crystal, symmetry, case, method, remark, E_vac − EF [eV]
Au2AgZn, "P4/mmm, tetragonal", "(110) slab, film thickness 6.3 Å", DFT (PBEsol), doubtful, 4.65